First-principles data

Q: What does TASK on r²SCAN geometries give for F-43m ZnTe with [Cu_Zn] = 1.1×10²¹ cm⁻³ (6.25% of Zn sites) (periodic impurity array (q = 0), undoped r2SCAN+rVV10 latt. params., w/o SOC) (remark: not checked against measurements)?
A: The mean energy of the Cu d level in the valence band (above the valence band edge) is -0.57 eV, the bottom of the Cu d level in the valence band (above the valence band edge) is -0.87 eV, the top of the Cu d level in the valence band (above the valence band edge) is -0.25 eV, the filling of the Cu d level in the valence band is 99 % and the share on Cu of the Cu d level in the valence band is 36 %.